Calculated properties

1. F on O's site in amorphous InGaZnO4 of low density (5.24 g/cm³), at an O site originally bonded to Ga at 1.83 Å, Zn at 1.98 Å, In at 2.05 Å: HSE06 (relaxed in HSE06) (remark: a learned potential made the glass; not checked against measurements; one site in one model; includes a lasting rearrangement of the glass) (1+/1-) charge transition level below the CBM -0.15 eV